1. amorphous SiO2 with 4.1 OH per nm², (cyclopentadienyl)tris(dimethylamido)hafnium adsorbed on a full inhibitor layer of trimethoxy(phenyl)silane (bound by SiPh(OMe)3 + H* → SiC8H11O2* + CH4O; 2.1 per nm²), less one molecule per cell,, 1.45 nm² cell: r²SCAN+rVV10 (remark: not checked against measurements; one patch of a glass that a learned potential made; the reference layer relaxed to a lower form; the slab has a lower form) molecular adsorption energy (negative if bound) -1.09 eV